The ligand transfer F* + CF3COOH → CF3COO* + HF, which hands CF3COO to a top Hf atom (originally bonded to 5 F and 3 O) on fluorinated monoclinic HfO2(-111), with 18.3 F per nm² (1.31 nm² cell) was studied in ωB97M-V//r2SCAN+rVV10 (remark: not checked against measurements; the ligand ends on another atom; the starting site has a lower form; the surface is metastable, as it has a lower form), where its reaction energy (from the separated reactants to the separated products) equals -0.44 eV.
Within HSE06-D3(BJ)//r2SCAN+rVV10, the reaction BH2* → BH* + H* (decomposition of an adsorbed fragment; the group's H moves to a surface Si atom that is three or more bonds from its site, and its B atom bonds to a surface Si atom that is two bonds from its site) at two neighbouring rebonded atoms at a step's foot (Si-BH2 and Si-H) on rebonded SB step model of otherwise clean Si(001)-(2 × 1) (4.73 nm² surface cell) (remark: not checked against measurements; a bare dimer is flat rather than buckled in some state; its electronic state is in doubt; the steps were kept buckled, though a level form with spins is lower in some methods; the surface rearranged as it relaxed) is found to have a reaction energy of -0.67 eV.
The reaction C=C + HBr → C(Br)-CH of one molecule with one C=C bond in a-C:H with 36 at.% H (modeled as C₉₆H₅₄) (at one 1.37 Å bond picked for a low product, with the attacked C bonded to 1 H and 2 C, and the double bond's other C to 3 C at angles of 108° and 127° to the bond) was studied in PBE0-D3(BJ) on r2SCAN+rVV10 geometries (remark: the same calculation in r2SCAN+rVV10 missed its lab check on reaction energies; the glass is a bond-switching model), where its reaction energy (from the free gas and the empty glass, negative if favourable) equals -1.89 eV.
Within r2SCAN+rVV10//rev-vdW-DF2, the reaction Al(EtCp)I* → Al(EtCp)* + I* on Al-terminated NiAl(100) (remark: this method puts whole depositions too far uphill; an adsorbate's ring lies on the surface, and has nearly left its metal) is found to have a reaction energy (each species adsorbed separately) of -0.35 eV.
the reaction Al(CH3CH(CH2)CH3)2(Cp)* → Al(CH3CH(CH2)CH3)2* + (Cp)* on Al/Cu-terminated η2-CuAl(001) (axes b < c < a) was studied in rev-vdW-DF2 (remark: this method puts whole depositions too far uphill; an adsorbate's ring lies on the surface, and has nearly left its metal), where its reaction energy (each species adsorbed separately) equals -0.32 eV.
the O-transfer step from adsorbed CH₂CH(CH₂)O to the Pt(111) surface, CH₂CH(CH₂)O* → CH₂CHCH₂* + O* was studied in rev-vdW-DF2 (remark: not checked against measurements), where its reaction energy (each species adsorbed separately) equals -0.29 eV.
The reaction Si-O + H2 → Si-H + H-O of one molecule with one Si-O bond in a-ZrSiO₄ (one typical bond, r(Si–O) = 1.67 Å, CN(attacked Si) = 4 O, CN(leaving O) = 1 Si + 2 Zr, θ at O = 126°, 129° relative to the bond) was studied in r2SCAN on r2SCAN+rVV10 geometries (remark: the same calculation in r2SCAN+rVV10 missed its lab check on reaction energies; a learned potential made the glass; the search is unsure in glasses with a metal), where its reaction energy (from the free gas and the empty glass, negative if favourable) equals 2.10 eV.
Within rev-vdW-DF2 on r2SCAN+rVV10 geometries, the reaction Al-O + HCl → Al-Cl + H-O of one molecule with one Al-O bond in a-Al₂SiO₅ (at one 1.7 Å bond selected for low transition-state and product energies, attacked Al coordinated by 4 O, leaving O by 2 Al, Al–O–Al angle 126°) (remark: the same calculation in r2SCAN+rVV10 missed its lab check on reaction energies; a learned potential made the glass; other bonds change too; the search is unsure in glasses with a metal; the molecule falls apart with no barrier; the attacked bond doesn't fully break) is found to have a reaction energy (from the free gas and the empty glass, negative if favourable) of -0.94 eV.
Within RPBE//r2SCAN+rVV10, the reaction PH2* + H* → PH* + H2(g) (elimination from an adsorbed fragment; the group's H leaves with the other site's H) at neighbouring atoms of two dimers in one row (Ge-PH2 and Ge-H) on Ge(001)-(2×1) with all other surface sites capped by H (2.56 nm² surface cell) (remark: not checked against measurements; its electronic state is in doubt; the path's product lies well above the lowest) is found to have a reaction energy (to the adsorbed products, before desorption) of 1.78 eV and a desorption energy of the gaseous product of 0.00 eV.
Within r2SCAN+rVV10, the reaction Al(CH3)2* → AlCH3* + CH3* (decomposition of an adsorbed fragment; the group's CH3 moves to a surface Ga atom that is bonded to its site, and its Al atom bonds to a surface Ga atom that is bonded to its site) at two bonded surface atoms (Ga-CH3 and Sb-Al(CH3)2) on GaSb (110) surface, otherwise clean (1.58 nm² surface cell) (remark: not checked against measurements; the surface rearranged as it relaxed) is found to have a reaction energy of 0.45 eV and a reaction energy (to the product, at the best site found) of 0.32 eV.
the elementary step CH₂OH* → CHOH* + H* on D0₂₃-type ZrAl₃(110) with Al termination was studied in r2SCAN+rVV10//rev-vdW-DF2 (remark: not checked against measurements), where its reaction energy (each species adsorbed separately) equals 0.90 eV.
the NH₃* + I* → NH₂* + HI* step on the (111) surface of Mo was studied in r2SCAN+rVV10//rev-vdW-DF2 (remark: not checked against measurements), where its reaction energy (each species adsorbed separately) equals 1.87 eV.
the reaction IrH(PF3)4* → Ir(PF3)4* + H* on Ir(111) precovered with 5.0 P per nm² (1.61 nm² cell) was studied in r2SCAN+rVV10//rev-vdW-DF2 (remark: this method puts whole depositions too far uphill), where its reaction energy (each species adsorbed separately) equals -0.72 eV.
Within RPBE//rev-vdW-DF2, *Hf(NH₂)F → *Hf(NH)F + *H on the Hf/N-terminated HfN(100) facet (remark: this method puts whole depositions too far uphill) is found to have a reaction energy (each species adsorbed separately) of -0.40 eV.
the conversion of adsorbed [CH₃][N]1[Si]2[N]([CH₃])[C]12[CH₃] into adsorbed cyclo[C(CH₃)(NCH₃)N(CH₃)Si] on Co(0001) was studied in optB88-vdW//rev-vdW-DF2 (remark: not checked against measurements), where its reaction energy (each species adsorbed separately) equals 0.82 eV.
Within r2SCAN+rVV10//rev-vdW-DF2, SiH₂Cl₂* → SiHCl₂* + H* over Si-terminated TaSi₂(10-12) in the presence of 7.9 CH₃ per nm² (surface cell area 1.53 nm²) (remark: not checked against measurements; the surface itself rearranges; an adsorbed state may be short-lived; it may split as it lands; the layer rearranges into a higher form than its reference, and a lower one may exist; the layer has a lower arrangement that the search missed) is found to have a reaction energy (each species adsorbed separately) of -0.41 eV.
Within optB88-vdW//rev-vdW-DF2, Ti(CH₃CH(CH₃)O)4(a) → Ti(CH₃CH(CH₃)O)3(a) + CH₃CH(CH₃)O(a) on Ti₅Si₃(0001), Si/Ti-terminated (remark: this method puts whole depositions too far uphill; the program warned about an electronic state) is found to have a reaction energy (each species adsorbed separately) of -1.54 eV.
the reaction Ti(CH3)2Cp2* → Ti(CH2)(CH3)Cp2* + H* on N/Ti-terminated TiN(100) was studied in optB88-vdW//rev-vdW-DF2 (remark: this method puts whole depositions too far uphill), where its reaction energy (each species adsorbed separately) equals 0.86 eV.
The etch step (*As)2(*AsBr)GaBr → the surface without it + GaBr(g) (GaBr leaving; once the site has reacted with 1 Br2) on GaAs(110) (clean surface) (1.35 nm² surface cell) was studied in r2SCAN+rVV10 (remark: not checked against measurements), where its reaction energy (to the separated products) equals 2.73 eV and its desorption energy of the gaseous product equals 1.20 eV.
SiH₂CH₃* → SiHCH₃* + H* on Si-terminated ZrSi₂(021) (c < a < b) was studied in r2SCAN+rVV10//rev-vdW-DF2 (remark: not checked against measurements), where its reaction energy (each species adsorbed separately) equals -0.39 eV.
The reaction Al(CH3)2* → AlCH3* + CH3* (decomposition of an adsorbed fragment; the group's CH3 moves to a surface Si atom that is three or more bonds from its site, and its Al atom bonds to a surface Si atom that is two bonds from its site) at the two atoms of one dimer (Si-Al(CH3)2 and Si-CH3) on otherwise clean Si0.5Ge0.5(001)-2×1, strained to the lattice of Si (−2.0%) (2.36 nm² cell) was studied in r2SCAN+rVV10 (remark: not checked against measurements; a state with two lone dangling bonds may have a lower, spin-polarized form; one random arrangement of the alloy; the initial surface has a lower form; the surface rearranged as it relaxed), where its reaction energy equals -1.10 eV.
The etch step (*N)2(*NH)SiF + CH3F(g) → (*N)2SiF2 + *NH(CH3) (CH3F breaking the Si-N back bond (to *NH)) on β-Si3N4(0001) with 6.0 F and 6.0 NH per nm² (1.50 nm² cell) was studied in HSE06-D3(BJ)//r2SCAN+rVV10 with a ωB97M-V cluster correction (remark: not checked against measurements; the path runs on past a lower adduct), where its reaction energy (from the separated reactants to the product) equals 2.03 eV.
Within PBE0-D3(BJ) on r2SCAN+rVV10 geometries, the reaction Mg-O + HCl → Mg-Cl + H-O of one molecule with one Mg-O bond in a-MgSiO₃ (one Mg–O bond (1.91 Å, chosen for a low saddle-point energy), Mg under attack 5-fold coordinated by O, leaving O shared by 1 Si and 2 Mg at 88° and 170° to the bond) (remark: the same calculation in r2SCAN+rVV10 missed its lab check on reaction energies; a learned potential made the glass; other bonds change too; the search is unsure in glasses with a metal; the molecule falls apart with no barrier; the attacked bond doesn't fully break) is found to have a reaction energy (from the free gas and the empty glass, negative if favourable) of -1.35 eV.
Within PBE0-D3(BJ) on r2SCAN+rVV10 geometries, the reaction Hf-O + H2S → Hf-SH + H-O of one molecule with one Hf-O bond in a-HfSiO₄ (at one 2 Å bond selected for a low transition-state energy, attacked Hf coordinated by 6 O, leaving O by 1 Si and 1 Hf, Hf–O–Si angle 164°) (remark: the same calculation in r2SCAN+rVV10 missed its lab check on reaction energies; a learned potential made the glass; other bonds change too; the search is unsure in glasses with a metal; the attacked bond doesn't fully break) is found to have a reaction energy (from the free gas and the empty glass, negative if favourable) of -0.73 eV.
Within RPBE//rev-vdW-DF2, the reaction Al(hfac)Cl2* → Al(hfac)Cl* + Cl* on Al/Cu-terminated θ-CuAl2(101) (hfac: hexafluoroacetylacetonate) (remark: this method puts whole depositions too far uphill; the surface itself rearranges) is found to have a reaction energy (each species adsorbed separately) of -0.47 eV.
The etch step *RuBr + *Br → RuBr2(g) (the Ru is an adatom, and takes Br from the terrace) on Ru(10-10) with a terrace Br density of 1.1 per nm² (0.92 nm² surface cell) was studied in RPBE//r2SCAN+rVV10 (remark: not checked against measurements; a structure isn't fully relaxed; its electronic state is in doubt; r2SCAN+rVV10's magnetism here may be an artefact), where its reaction energy (to the adsorbed products, before desorption) equals 0.03 eV.
Within rev-vdW-DF2, splitting of chemisorbed MoOI₄ into adsorbed MoOI₃ and an iodine adatom on Si-terminated Mo₅Si₃(110) (remark: this method puts whole depositions too far uphill) is found to have a reaction energy (each species adsorbed separately) of -1.30 eV.
the reaction C₂H₂* → 2 CH* on Si-terminated Mo₃Si(110) precovered with 11.8 N per nm² (surface cell area 1.35 nm²) was studied in rev-vdW-DF2 (remark: not checked against measurements; the surface itself rearranges; the layer rearranges into a higher form than its reference, and a lower one may exist; the layer has a lower arrangement that the search missed; may include a further rebuilding of the surface), where its reaction energy (each species adsorbed separately) equals -0.66 eV.
Within ωB97M-V//r2SCAN+rVV10, the ligand transfer F* + HCOOH → HCOO* + HF, which hands HCOO to a top Al atom (originally bonded to 4 F and 2 O) on amorphous AlOF (1.39 nm² surface cell) (remark: not checked against measurements; one site of one small amorphous model; the starting site has a lower form) is found to have a reaction energy (from the separated reactants to the separated products, in the surface's lowest form found) of -0.57 eV.
Within r2SCAN+rVV10//rev-vdW-DF2, SiH₃Cl* → SiH₂Cl* + H* on Mo-precovered, Si-terminated tetragonal MoSi₂(112) (19.4 Mo/nm²) (surface cell area 1.24 nm²) (remark: not checked against measurements; an adsorbed state may be short-lived; it may split as it lands) is found to have a reaction energy (each species adsorbed separately) of -2.55 eV.
The reaction O-AlEt2* + H2O2 → O-AlEt(OOH)* + C2H6 (co-reactant's ligand exchange; following O-H* + AlEt3 → O-AlEt2* + C2H6; the grafted Al is bonded to one O and one OH of the surface) on α-cristobalite SiO₂(101) at a hydroxyl coverage of 4.9 nm⁻² (one OH per silanol Si) (1.63 nm² supercell) was studied in RPBE//r2SCAN+rVV10 (remark: not checked against measurements), where its reaction energy (from the separated reactants to the separated products) equals -1.58 eV, its reaction energy (from the separated reactants to the separated products, at the best site found) equals -1.86 eV and its reaction energy (from the separated reactants to the adsorbed products, before desorption) equals -1.06 eV.
the reaction CH3CCH* → CH2CCH* + H* on Si/Ti-terminated C54-TiSi2(131) (axes a < b < c) was studied in optB88-vdW//rev-vdW-DF2 (remark: not checked against measurements), where its reaction energy (each species adsorbed separately) equals 0.22 eV.